[r2SCAN+U] NiGaCrO4 [P4122]: net magnetic moment μ = 0.00 μB/atom